single Mg adatom on the bare anatase TiO2(101) surface | rev-vdW-DF2 (remark: the same calculation in r2SCAN+rVV10 missed its lab check on barriers; the adatom is metastable, as it's lower once it enters or rearranges the surface; it may sink or react before it hops; it lies within the top layers, so is no ordinary adatom) | E_a for hopping along the fast-diffusion direction 1.617 eV | activation energy for adatom hopping in the second easiest direction 2.369 eV
bismuth adatom on rhodium (111) | DFT (PBEsol) | adatom–Rh bond length (shortest) at the lowest-barrier diffusion transition state 2.59 angstrom | Δz from the clean surface's topmost atom, at the saddle point of the hop with the lowest activation energy 2.16 angstrom | Bader charge at the transition state for the most favourable hop 0.47 e | magnitude of the adatom's Hirshfeld spin moment at the transition state of the lowest-barrier hop 0.00 μ_B
H-passivated Si(100)-2×1 surface made up of H–Si–Si–H dimers, band of the N-C stretch of CH3 bonded to N (one mode per cell) at the reacting site after the step Si-H* + Hf(NEtMe)4 → Si-NEtMe* + HfH(NEtMe)3, 1.2 nm² surface cell | rev-vdW-DF2 (remark: the product may have lower forms) | avg. bond length (stretching bonds) 1.461 angstrom
bare Ir(111), band of the Hf-Cl stretch of Cl bonded to Hf and Ir (one mode per cell) at the reacting site after the step HfCl4 → HfCl3* + Cl*, 1.0 nm² cell | r2SCAN+rVV10 (remark: such values missed their lab check in r2SCAN+rVV10; the product may have lower forms) | vibrational frequency in the harmonic approximation 318 cm^-1
buckled-dimer Si0.5Ge0.5(100)p(2×2) surface without adsorbates, Ga atom (in C2H6Ga; bonded to 2 C, and to Ge of the surface) of reacted GaMe3 (split into C2H6Ga (on Ge) and CH3 (on Si)), coverage 0.82 × 10¹⁴ cm⁻² | r2SCAN+rVV10 (remark: one random arrangement of the alloy; other products may be lower) | gallium–carbon bond length 1.96 angstrom | length of the Ga-Ge bond to the substrate 2.41 angstrom | height z (z = 0 at the top heavy atom of the adsorbate-free surface) 1.5 angstrom
amorphous In2O3, O atom (neighbours In at 2.07 Å (which has 4 O), In at 2.11 Å (5 O), In at 2.14 Å (5 O); 2.1 Å from the defect) at an O vacancy (charge +2; the missing O was bonded to 4 In; nearest metals In at 2.2 Å, In at 2.6 Å, In at 2.7 Å, In at 2.8 Å and In at 3.6 Å), 1 eV broadening, energy scale calibrated to ZnO's measured peak | LAK with a full core hole on r2SCAN geometries (remark: such values missed their lab check; a learned potential made the glass; includes a lasting rearrangement of the glass) | O K-edge onset energy (σ = 0.25 Mb) 531.46 eV | center of mass of the O K-edge XAS spectrum between 528 and 548 eV 537.83 eV | oxygen K-edge absorption peak energy (1st of 3 peaks) 533.1 eV | energy position of oxygen K-edge XANES peak 2 of 3 539.0 eV | oxygen K-edge NEXAFS peak position (3rd peak out of 3) 544.4 eV
SiO2 (amorphous, Si-CH3 coverage 4.1 nm⁻²), Hf atom (in a molecule with no bond to the surface; bonded to O and 11 C) of intact adsorbed Hf(MeCp)2Me(OMe), coverage 0.69 × 10¹⁴ cm⁻² | r2SCAN+rVV10 (remark: one small patch, and a learned potential made the glass) | height z (z = 0 at the top heavy atom of the adsorbate-free surface) 2.1 angstrom
MFM capacitor at 0 V (ferroelectric: Pca21 HfO2 (111), both electrodes: Cr (111)), thickness 6 cation planes, electrode bcc Cr matched to the film lattice, ideal abrupt monodomain model, polarization measured from the cubic fluorite reference, numbering starts at the interface that P points away from | r2SCAN+rVV10 (remark: not checked against measurements; the electrode is strained by up to 5.6%) | out-of-plane polar cation–anion displacement in cation layer 1 0.17 angstrom | out-of-plane polar cation–anion displacement in cation layer 2 0.20 angstrom | out-of-plane polar cation–anion displacement in cation layer 3 0.19 angstrom | out-of-plane polar cation–anion displacement in cation layer 4 0.19 angstrom | out-of-plane polar cation–anion displacement in cation layer 5 0.20 angstrom | out-of-plane polar cation–anion displacement in cation layer 6 0.25 angstrom
zinc-blende GaAs (F-43m), Sn on As's site, charge 0, spin 1/2, about C1 symmetry, nucleus: As with 4 Ga at 2.45 to 2.48 Å, 3.98 Å from the atom with the most spin | PBEsol on HSE06 geometries (remark: probably depends on the cell's size; sensitive to the k-mesh; rough, as it's sensitive to the k-mesh; the sign means little, as η is near 1) | quadrupole coupling constant e²qQ/h of ⁷⁵As -5.40 MHz
a free-standing (210) film of 12 cation layers cut from antipolar orthorhombic (Pbca) ZrO2, indexed on a 10.1 × 5.3 × 5.1 Å cell, bare | r2SCAN+rVV10 (remark: not checked against measurements) | surface stress f_xx (x along the 5.08 Å cell edge, tensile > 0) -2.61 N/m | surface stress in the in-plane direction orthogonal to the 5.08 Å edge of the surface cell (positive values tensile) 0.62 N/m | absolute shear surface stress along the 5.08 Å lattice vector 0.00 N/m
bare (100) face of W, one impact of a neutral 15 eV He atom, incident at 90° to the surface plane, undeflected path 1.18 and 1.37 Å from W atoms at the top and 1.5 Å below it, respectively, target temperature 0 K, depth increasing inward from the highest host atom | r2SCAN molecular dynamics (remark: one trajectory, not a mean) | depth of the incident particle at 614.8 fs 1.24 angstrom
silicon-rich hydrogenated amorphous silicon nitride (SiN:H) with 13% H (modelled as Si52N56H16), one triplet O2 molecule, at one cell's lowest site, centred 2.16 Å from the nearest atom of the undisturbed glass, closest contact O to H 2.08 Å | r2SCAN+rVV10 (remark: not checked against measurements; the glass is a bond-switching model; the search can miss sites where the gas takes an electron or reacts) | ΔE_sol (free gas → dissolved state, negative if exothermic) -0.09 eV | zero-point energy (ZPE) contribution to the energy of solution 0.04 eV
amorphous ternary oxide containing indium and gallium in a mole ratio of 1 to 5, H atom (of a hydroxyl; nearest O at 0.971 and 2.02 Å; its O has Ga at 1.88 Å (which has 5 O), Ga at 1.88 Å (4 O)) at interstitial H (charge +1; as a hydroxyl; nearest metals Ga at 2.4 Å, Ga at 2.5 Å, Ga at 2.7 Å, Ga at 2.7 Å and In at 3.5 Å) | LAK on r2SCAN geometries (remark: such values missed their lab check, which had only other elements; a learned potential made the glass; includes a lasting rearrangement of the glass) | quadrupolar coupling C_Q(²H) 0.275 MHz | quadrupolar asymmetry 0.08
monolayer Al2SSe2 in the α-In2Se3 structure with atomic sequence Se–Al–S–Al–Se from bottom to top, centred-middle-anion AbCaB structure with octahedral metals, clamped to the polar lattice | HSE06 on r2SCAN+rVV10 geometries (remark: not checked against measurements) | energy relative to the polar phase 467.10 meV per 5-atom cell
ferroelectric LiNbO3, Pb_{Li} center | r2SCAN meta-GGA | Q_Bader(Pb), q = +3 2.18 e | Q_Bader(Pb), q = +1 1.42 e
aqueous conversion of [Sc(C6H5O2)(H2O)6]²⁺ (pentagonal bipyramidal, singlet, ligand bound by 1 phenolic O, protonated at phenolic O) to [Sc(C6H5O2)(H2O)7]²⁺ (dodecahedral, singlet, ligand bound by 1 phenolic O, protonated at phenolic O), balanced by liquid water; ligand, in any protonation state: catecholate | LC-ωPBE-D3(BJ)/SMD//B3LYP-D4 with no outer waters (remark: not checked against measurements) | ΔG° at 25 °C 16.0 kJ/mol
gaseous AlCl(OSiH3), name: chloro(siloxo)aluminium | binary-encounter-Bethe (BEB) theory on G0W0 levels//ωB97X-D3(BJ) (remark: not checked against measurements) | electron-impact total ionization cross section (TICS) at 70 eV 12.1 Å² | electron-impact total ionization cross section (TICS) at 100 eV 11.5 Å² | electron-impact total ionization cross section (TICS) at 200 eV 8.87 Å² | electron-impact total ionization cross section (TICS) at 500 eV 5.07 Å² | electron-impact total ionization cross section (TICS) at 1000 eV 3.04 Å²
sapphire (Al2O3), Ca_{Al}–Si_{Al}, charge -1, spin 1/2, about C1 symmetry, nucleus: O with 1 Si at 1.75 Å and 3 Al at 1.87 to 2.15 Å, 1.75 Å from the atom with the most spin | HSE06 hybrid DFT (remark: this charge is never the stable one) | atomic p spin population ρ_p (PAW sphere) 0.035 electrons
(2×2)-O_hcp/Ru(0001) at θ_O = 0.25, surface O atom (bonded to 2 Ru, and to Mo of the adsorbate; 0.5 Å above the adsorbate-free surface's top heavy atom) beside intact adsorbed Mo(C6H6)2, coverage 0.99 × 10¹⁴ cm⁻² | PBEsol ΔSCF on r2SCAN+rVV10 geometries (remark: its lab check passed, but had no case like this; partly dissociated, with a bond stretched by over 18%; at best metastable, as a reacted form is lower; a bond of the surface opens) | O 1s binding energy (referenced to the Fermi level, calibrated to one measured line) 530.51 eV
lone Sb ad-atom directly on RuAl(110), with no layer in between | rev-vdW-DF2 (remark: not checked against measurements) | adatom adsorption energy E_ads (gas-phase atom as zero, negative if bound) -4.310 eV
Al (Fm-3m), Hf migration by the vacancy mechanism, on Al's site, paired with a vacancy of Al | PBEsol on r2SCAN geometries (remark: the same calculation in r2SCAN missed its lab check on differences between solutes) | diffusion activation energy at the equilibrium vacancy concentration 2.01 eV | diffusion activation energy at constant vacancy concentration 1.32 eV
MoCo2B4 (Immm) | r2SCAN+SOC (remark: not checked against measurements) | ballistic conductance per unit area across the (111) plane 0.570 ×10¹⁵ S/m² | average Sharvin conductance per unit area over all plane orientations 0.511 ×10¹⁵ S/m²
a free-standing (111) film of 5 cation layers cut from non-polar orthorhombic (Pbcn) HfO2, indexed on a 4.9 × 5.7 × 5.2 Å cell, at -1.5% biaxial strain, bare | one-shot HSE06 on r2SCAN+rVV10 orbitals and geometries (remark: not checked against measurements; it may have no barrier to the lower form; only metastable; the k-mesh can miss a band edge) | surface ionization potential on the side where the vacuum level lies higher 8.01 eV | depth of the valence band maximum below the lower of the two surface vacuum levels 7.87 eV | electron affinity referenced to the higher of the slab's two vacuum levels 2.24 eV | electron affinity relative to the lower of the film's two vacuum levels 2.10 eV
amorphous In-Zn oxide (In:Zn = 1:5), Zn atom (neighbours O at 1.95, 1.96 and 2.03 Å; H at 1.68 Å; nearest metal Zn at 2.98 Å; 1.68 Å from the defect) at an O vacancy holding one H (charge +1; as H on metal; the missing O was bonded to 2 In and 2 Zn; nearest metals Zn at 1.9 Å, In at 2.2 Å, In at 2.4 Å, Zn at 2.7 Å and Zn at 3.6 Å) | r2SCAN ΔSCF (remark: not checked against measurements; a learned potential made the glass; without the cell's charged background, about 0.2 eV higher per unit of positive charge) | Zn 2p core-level binding energy shift relative to the Zn average in the defect-free film 0.11 eV
V_O near the Si4O5N2/Si(001) interface, 1.3 Å into the Si from interface 2, total charge 0, reaction: Si-Si + H2 → Si-H + H-Si | r2SCAN meta-GGA (remark: one path at one site in one model; not checked against measurements) | E_a (forward) 0.99 eV | reverse activation energy 1.44 eV | reaction energy ΔE_r (E_FS − E_IS) -0.45 eV
zinc-blende ZnSe (F-43m), Li_{Zn}–v_{Zn}, charge -1, Cs symmetry, local vibrational mode: the highest of 2 | r2SCAN meta-GGA | fraction of the mode's kinetic energy localized on the defect's Li atom 0.94 | fraction of the mode's kinetic energy on a Se atom 2.44 Å from the defect's Li atom (larger fraction of 2 such atoms) 0.03 | lesser of the fractional contributions to the mode kinetic energy from the 2 Se neighbours 2.44 Å away from the Li of the defect 0.03 | angle of the mode eigenvector to a ⟨110⟩ axis at the defect's lithium atom 0 deg
amorphous Ga-Zn oxide (Ga:Zn = 5:1), Ga atom (neighbours O at 1.82, 1.82, 1.82 and 1.91 Å; nearest metal Ga at 3.02 Å), defect-free, quenched sample 4 | r2SCAN ΔSCF (remark: not checked against measurements; a learned potential made the glass) | Ga 2p core-level binding energy shift relative to the Ga average in the defect-free film 0.10 eV
diamond (C), Mg_{C}–O_{C}, charge +1, spin 3/2, about Cs symmetry, nucleus: C with 3 C at 1.47 to 1.51 Å and 1 Mg at 1.87 Å, 3.27 Å from the atom with the most spin, mean of 2 alike | HSE06 hybrid DFT (remark: the ground state is unsure) | smallest-magnitude principal value of the ¹³C hyperfine tensor 4.28 MHz | principal ¹³C hyperfine coupling constant of intermediate magnitude 4.58 MHz | principal ¹³C hyperfine coupling constant of largest magnitude 60.6 MHz | core spin-polarisation contribution to the ¹³C Fermi contact term -22.1 MHz
near-interfacial V_O in an amorphous ZrO2/SiO2 bilayer, both layers amorphous, site in the amorphous ZrO2 film, 2.0 Å off interface 2, CN = 3 (Zr) | HISS (remark: one site in one model; a metastable level in HSE06; the glass itself may hold the carrier; not converged with the cell's size; a lower structure may be missing; the same calculation in HSE06 missed its lab check) | ε(+2/+1) − E_VBM, a-ZrO2 5.63 eV
polar orthorhombic (Pca21) ZrO2 with Ca on 3.12% of the cation sites and W on 3.12% of the cation sites, stress-free, one quasi-random Zr30CaWO64 cell, uniform polarization reversal with the polar and spacer layers swapping roles | DFT-LDA (remark: not checked against measurements) | activation barrier for ferroelectric switching 31.6 meV per formula unit | ΔE between final and initial polarization states, E_final − E_initial, with dopants kept on their original sites -0.2 meV per formula unit | ferroelectric polarization P_s along c, half of the total reversal 2P_s 55.9 μC cm⁻²
4H-SiC (P63mc), Be on Si's site next to Ga on Si's site, 4H polytype, charge 0, spin 1/2, on the hexagonal site of Si and the hexagonal site of Si, about C1 symmetry, nucleus: C with 1 Be at 1.83 Å, 2 Si at 1.84 to 1.86 Å and 1 Ga at 2.09 Å, 3.1 Å from the atom with the most spin | r2SCAN on HSE06 geometries (remark: not fully relaxed; probably depends on the cell's size; in a test radical the isotropic part was over 25% off the all-electron value) | carbon-13 contact hyperfine coupling 11.5 MHz | dipolar ¹³C hyperfine coupling constant T (A∥ = a_iso + 2T) 6.77 MHz
chlorine adatom on zirconium (0001) | transition-state theory on PBEsol (remark: the same calculation in r2SCAN+rVV10 missed its lab check on barriers) | hop frequency per pathway in the easiest direction at 25 °C 1.4e+10 s⁻¹ | hop frequency per pathway in the easiest direction at 100 °C 4e+10 s⁻¹ | hop frequency per pathway in the easiest direction at 250 °C 1.4e+11 s⁻¹